Computed values

Ca on Al's site next to a vacancy of N in wurtzite AlN (space group P63mc) (charge -1, spin 1/2, about C1 symmetry, nucleus: N with 4 Al at 1.87 to 1.93 Å, 4.84 Å from the atom with the most spin) was studied in hybrid DFT (HSE06), where its principal ¹⁴N hyperfine value (smallest in size) equals 17.6 MHz, its principal ¹⁴N hyperfine value (middle in size) equals 17.8 MHz, its principal ¹⁴N hyperfine value (largest in size) equals 22.6 MHz and its core-polarization part of the isotropic ¹⁴N hyperfine coupling equals -1.21 MHz. polar orthorhombic (Pca21) Hf0.5Zr0.5O2 with C on 3.12% of the anion sites and compensating vacancies on 3.12% of the O sites (stress-free, one quasi-random Hf16Zr16C2O60 cell, single domain, axis 1 the long one and 3 along the polarization as counted from fluorite) was studied in DFT (r2SCAN) (remark: not checked against measurements), where its piezoelectric constant e33 equals -0.70 C/m², its piezoelectric constant e31 equals -1.16 C/m², its piezoelectric constant e32 equals -1.13 C/m², its piezoelectric constant e15 equals -0.09 C/m² and its piezoelectric constant e24 equals 0.83 C/m². Within RPBE//rev-vdW-DF2, Al(CH3)Cl2* → Al(CH3)Cl* + Cl* on Al/Cu-terminated η2-CuAl(001) (axes b < c < a) is found to have an activation barrier from the adsorbed reactant of 0.52 eV and an energy of the transition state relative to the gas-phase reactant of -0.73 eV. The reaction Si-H* + Al(NMe2)3 → Si-Al(NMe2)2* + HNMe2 (ligand exchange on a hydrogen-ended surface) on Si(100)-(2×1), with one H on each dimer atom (1.18 nm² cell) was studied in HSE06-D3(BJ)//r²SCAN+rVV10 with a ωB97M-V cluster correction (remark: not checked against measurements), where its activation barrier (from the adsorbed state) equals 0.93 eV, its transition-state energy (relative to the separated reactants) equals 0.22 eV, its reverse barrier (from the adsorbed products) equals 1.64 eV and its overall barrier (largest rise from any state to a later one, desorption included) equals 1.43 eV. Within HSE06 ΔSCF on r²SCAN geometries, F on O's site next to In on Hf's site in monoclinic HfO2 (space group P21/c) (charge -2, on the O site with 3 Hf at 2.04 to 2.14 Å, atom: In with 4 O at 2.13 to 2.70 Å, part of the defect) (remark: such values missed their lab check, which had only other elements) is found to have a core-level In 3d binding-energy shift (relative to In on Hf's site at charge -1) of -0.55 eV. (CH3)2NNH2* dissociation to CH3N(CH2)NH2* + H* on Cl/Ir(111) with 7.8 Cl atoms/nm² (surface cell area 1.03 nm²) was studied in harmonic transition-state theory on RPBE//rev-vdW-DF2 (remark: the search may have missed a lower arrangement of the layer; may be too fast, as any rise to the separated fragments isn't counted; the reactant is unbound in this method, so this means little), where its log10 of the forward rate constant in s⁻¹ (200 °C) equals 4.2, its log10 of the forward rate constant in s⁻¹ (300 °C) equals 5.7 and its log10 of the forward rate constant in s⁻¹ (400 °C) equals 6.8. Within LAK on r²SCAN geometries, a Ga atom (bonded to 6 O; 3.69 Å from the defect) at an O vacancy holding two H (charge 0; as two H on metals; the missing O was bonded to 3 Ga; nearest metals Ga at 1.9 Å, Ga at 2.3 Å, Ga at 2.4 Å, Ga at 2.9 Å and Ga at 3.0 Å) in a-InGaO (In:Ga = 1:2) (remark: such values missed their lab check; a learned potential made the glass) is found to have a quadrupole coupling C_Q of ⁷¹Ga of -6.3 MHz. The (Sc_Si + Sc_Si) complex in 4H-SiC (space group #186) (on two quasi-cubic Si lattice sites, total spin moment 1 μB in the -1 charge state and 0 μB in the -2 charge state) was studied in HISS (remark: the pair isn't bound at some charges; such values missed their lab check), where its emission width at 0 K (electron capture at charge -1) equals 0.42 eV and its emission width at 0 K (hole capture at charge -2) equals 0.40 eV. Within r²SCAN with HSE06 band edges, the Ar_i defect in hexagonal MoSi2 (under the most favourable growth conditions for the dopant, Δμ_Ar = 0 eV relative to the elemental phase) (remark: an unsure finite-size correction; a lower state may be missing; not checked against measurements) is found to have a formation energy with Fermi level at valence band top (charge -2) of 15.45 eV. the aqueous conversion of [Hf(HPO4)(H2PO4)(OH)3(H2O)]²⁻ (octahedral, singlet, ligand bound by 2 phosphoryl O, protonated at phosphoryl O ×3) to [Hf(HPO4)(H2PO4)(OH)3(H2O)2]²⁻ (pentagonal bipyramidal, singlet, ligand bound by 2 phosphoryl O, protonated at phosphoryl O ×3) (balanced by liquid water; ligand, in any protonation state: phosphate) was studied in ωB97M-V/SMD//B3LYP-D4 with 12 explicit outer waters and a learned potential's vibrations (remark: not checked against measurements; unsure by about 10 kJ/mol), where its standard Gibbs energy change at 25 °C equals 14.0 kJ/mol. O interstitial defect in the vicinity of the orthorhombic Hf0.5Zr0.5O2(100)/a-SiO2 interface (0.1 Å into the orthorhombic Hf0.5Zr0.5O2 from interface 1, bonded to 2 Hf + 1 Zr at charge +1, bonded to 1 Hf + 1 Si + 1 Zr at charge -2) was studied in hybrid DFT (HSE06) (remark: one site in one model; the defect moves or rebonds away from this site; this method missed its lab check; includes rebonding), where its vertical level above valence band of orthorhombic Hf0.5Zr0.5O2 (charge +1 to 0) equals 3.74 eV, its relaxation energy after the vertical transition (charge +1 to 0) equals 1.97 eV and its mass-weighted displacement ΔQ between the charge states (+1/0) equals 13.3 amu^½ Å. silicon- and cerium-codoped Hf0.5Zr0.5O2, space group Pbcn (No. 60), cation-site fractions 3.12% Si and 3.12% Ce (stress-free, Hf15Zr15SiCeO64 SQS supercell, one configuration) was studied in r²SCAN+rVV10 (remark: not checked against measurements), where its shortest edge of the pseudocubic cell equals 4.962 Å, its middle edge of the pseudocubic cell equals 5.176 Å and its longest edge of the pseudocubic cell equals 5.632 Å.